Calculated properties

* Cu2 Ni1 Pd1 (Pmmn): r2SCAN + spin-orbit coupling magnetocrystalline anisotropy constant 0.15 MJ/m³, MCA energy 0.045 meV per magnetic atom
* Ba2 O18 Te3 V4 (C2/c), based on the r2SCAN crystal structure: G₀W₀@r2SCAN calculated band gap 4.72 eV
* ordered Hf0.75Ti0.25O2 (P-1), niobium atom occupying a titanium lattice site, in the growth environment that most promotes this defect: r2SCAN with HSE06 band edges (remark: further charges may be stable) defect formation energy at the valence band maximum (q = +1) -3.51 eV, defect formation energy at the valence band maximum (q = 0) 0.35 eV, defect formation energy at the valence band maximum (q = -1) 5.89 eV
* Hf2PdAu6 (C2/m): r2SCAN Vzz(Hf) -4.76 ×10²¹ V/m², hafnium electric field gradient (EFG) asymmetry parameter 0.62, magnitude of e²qQ/h at the Hf site 388 MHz, highest Hf NQR frequency 79.8 MHz
* As2 Au1 In1 (P2/m), Mössbauer hyperfine parameters of 197Au: r2SCAN gold quadrupole splitting Δ 2.85 mm/s, Vzz(Au) 26.4 ×10²¹ V/m², gold electric field gradient (EFG) asymmetry parameter 0.33
* Sc2Pd3Au2 (C2/m): r2SCAN magnitude of e²qQ/h at the Au site 126 MHz, highest Au NQR frequency 70.4 MHz
* Cd2 P2 Sr1 (P-3m1), electron carriers: HSE06 + spin-orbit coupling thermoelectric power (TEP) at 900 K with doping of 1e+18 per cubic centimetre -504 μV K⁻¹, thermoelectric power (TEP) at 900 K with doping of 1e+19 per cubic centimetre -322 μV K⁻¹, thermoelectric power (TEP) at 900 K with doping of 1e+20 per cubic centimetre -194 μV K⁻¹
* La2IrZn5 (Cmcm): r2SCAN Vzz(Ir) 29.4 ×10²¹ V/m², iridium electric field gradient (EFG) asymmetry parameter 0.05, magnitude of e²qQ/h at the Ir site 579 MHz, highest Ir NQR frequency 290 MHz
* Au1 Rh1 S2 (C2/c): r2SCAN Vzz(Au) -38.5 ×10²¹ V/m², gold electric field gradient (EFG) asymmetry parameter 0.17, magnitude of e²qQ/h at the Au site 509 MHz, highest Au NQR frequency 256 MHz
* Mo1 O6 Si1 V2 (P1): r2SCAN+U root-mean-square displacement of V along one axis at 298 K 0.058 Å, root-mean-square displacement of Mo along one axis at 298 K 0.053 Å, root-mean-square displacement of Si along one axis at 298 K 0.055 Å, root-mean-square displacement of O along one axis at 298 K 0.065 Å
* Au1 O2 Sc1 (R-3m): r2SCAN Vzz(Au) -28.0 ×10²¹ V/m², gold electric field gradient (EFG) asymmetry parameter 0.00, magnitude of e²qQ/h at the Au site 370 MHz, highest Au NQR frequency 185 MHz
* Pt1 Zr5 (Cm): r2SCAN Vzz(Pt) 25.2 ×10²¹ V/m², platinum electric field gradient (EFG) asymmetry parameter 0.42
* La2 O2 Te1 (I4/mmm), based on the r2SCAN crystal structure: G₀W₀@r2SCAN calculated min. direct gap 3.54 eV
* Ca2 P3 Sr3 (P6_3/mcm): r2SCAN+rVV10 magnetization M 0.00 μB per atom
* GaN with an a-Ca0.8Si0.2O1.2 overlayer: r2SCAN with hybrid band edges (remark: a learned potential made the glass; this method missed its lab check) ΔEv (barrier for holes) 0.752 eV
* La5Sc4Au4 (I4/m), 197Au Mössbauer spectrum: r2SCAN gold quadrupole splitting Δ 2.99 mm/s, Vzz(Au) 24.8 ×10²¹ V/m², gold electric field gradient (EFG) asymmetry parameter 0.94